Computed values

formula; symmetry; case; method; remark; result
ThSi2-type yttrium disilicide; -; -; LDA; -; N(E) within ~0.4 eV of EF 0.456 states/eV per atom
InAl₅N₃As₃; Cm; -; HSE06; -; "calculated maximum gap around the Fermi energy 0.445 eV; calculated HOMO-LUMO gap 0.445 eV"
Ag₃BiTe₄; C2/m; neutral Bi antisite on the Ag site (site 2 of 2), 24-atom supercell, referenced to the pure elements; HSE06; doubtful: it includes the strain energy of another functional's geometry; defect formation energy -0.6 eV
ordered V₂Ge₀.₅Si₀.₅N; P6̄m2; -; vdW-DF3-opt2; -; calculated band-gap energy 0.0 eV
CaPd₂GaGe; P4/nmm; neutral native Ga interstitial, 30 atoms/cell; BEEF-vdW; -; N(E) within ~0.4 eV of EF 0.482 states/eV per atom
ordered Cd₀.₇₅Hg₀.₂₅S; Amm2; -; PBEsol; -; "GH 8.74 GPa; Hill-averaged Young's modulus 24.91 GPa; HgS–CdS mixing energy (P42/mnm endmembers as reference) 3.060 meV/atom; VRH Poisson's ratio 0.426; longitudinal wave velocity of the polycrystalline aggregate 3.582 km s⁻¹; transverse elastic wave velocity in the polycrystal 1.289 km s⁻¹"
WNi₂Pt₄Cu₅; Cm; -; SevenNet-l3i5 (machine-learned potential); doubtful: it relaxed to a cell whose proportions differ from the given one's by over 8%; bulk modulus 190 GPa
ordered Ta₂.₅Nb₁.₅N₃; C2/m; -; vdW-DF-cx; doubtful: it includes the strain energy of another functional's geometry; Nb₄N₃–Ta₄N₃ mixing energy (I4/mmm endmembers as reference) 3.473 meV/atom
Pd₆Sn₂Si; P6̄2m; -; r2SCAN; -; N(E) within ~0.2 eV of EF 0.228 states/eV per atom
(001)-oriented PbTe₂ surface; Pa3̄; 15.3 Å thin film; r2SCAN+rVV10; -; ionisation energy 4.4 eV
Ni₂GaO₄; I4₁/amd; Al substitutional on Ga, 1/4 substitution; HSE06; -; "N(E) within ~0.4 eV of EF 0.172 states/eV per atom; spin polarization P close to the Fermi level 100 %; total spin moment per cell 12 μ_B; largest atomic spin magnetic moment 1.536 μ_B"
ordered KLiSe₀.₅Te₀.₅; P4mm; neutral Se antisite on the Te site, 48-atom supercell, referenced to the pure elements; PBEsol; -; defect formation energy -0.5 eV
Lu₄SO₇; Cm; -; HSE06; -; "calculated density 8.652 g/cm^3; mean nearest-neighbor separation 1.983 Å; a-axis lattice constant 13.73 Å; b 3.673 Å; unit-cell parameter c 7.330 Å; lattice parameter β (conventional cell) 118.8 degrees"
(112̄0)-oriented germanium(II) sulfide surface; R3m; 5.6 Å thin film; LDA; doubtful: it includes the strain energy of another functional's geometry; E_surf 0.7 J m-2
Cu2Hg4Al2Te3Se5; Pm; -; PBEsol; -; CuHg₂AlTe₄–CuHg₂AlSe₄ mixing energy (Pmn21 endmembers as reference) 20.09 meV/atom
Al₂Si₂P₃Br₃; P31m; -; rev-vdW-DF2; -; formation enthalpy -0.5 eV per atom
Ag₂Au₂As₃PO₈; Pm; -; optB88-vdW; doubtful: it includes the strain energy of another functional's geometry; formation enthalpy -0.7 eV per atom
ordered Hf₀.₅Zr₁.₅AlC; P3m1; -; r2SCAN; -; "a-axis lattice constant 3.305 Å; unit-cell parameter c 14.53 Å"
Ca₂CoCuN₂; Pmmm; neutral Co-site vacancy, 24-atom supercell, referenced to the pure elements; r2SCAN+rVV10; doubtful: it includes the strain energy of another functional's geometry; defect formation energy 1.6 eV
Zr2NbCN2; I4/mmm; neutral Zr vacancy, 30-atom cell; HSE06; -; N(E) within ~0.4 eV of EF 0.183 states/eV per atom
(110)-oriented V₂NiCu surface; P4/mmm; 5.3 Å thin film; r2SCAN; -; "mean nearest-neighbor separation 2.445 Å; geometric slab thickness excluding atomic radii 3.442 Å; minimum interatomic distance 2.428 Å"
Co6GaAl5; Cmmm; -; LDA; -; N(E) within ~0.4 eV of EF 0.525 states/eV per atom
Pd5InSb; P4/mmm; Zn substituting for Pd (12-fold site), 1 in 20; AM05; -; N(E) within ~0.4 eV of EF 0.332 states/eV per atom
(0001)-oriented Sr₃MnN₃ surface; P6₃/m; 5.2 Å thin film; r2SCAN; -; workfunction 2.6 eV